According to HSE06 + transition-state theory with a kT/h prefactor, Si dangling bond with two N and one O back bonds near the Si(001)/Si₄O₅N₂ interface (1.9 Å into the amorphous Si4O5N2 from interface 1, total charge 0, reaction: Si-H + H2O → Si-OH + H2) (remark: one path at one site in one model; not checked against measurements) has a log₁₀ of the forward reaction rate (s⁻¹) including zero-point energy at 125 °C of -9.4, a log₁₀ of the forward reaction rate (s⁻¹) including zero-point energy at 400 °C of -0.1, a log10 k_−1 (k_−1 in s⁻¹, reverse step, ZPE-corrected) at 125 °C of -19.0 and a log10 k_−1 (k_−1 in s⁻¹, reverse step, ZPE-corrected) at 400 °C of -5.8.